We ran MGGAC on WMo3Se8 in P-6m2 and found that its calculated smallest direct gap is 1.420 eV.